DFT results

1. ordered Mg0.5Zn0.5O in No. 123: PBEsol theoretical E_g 1.52 eV; vs experimental value: Mg0.5Zn0.5O (alloy): band gap 4.5 eV (film)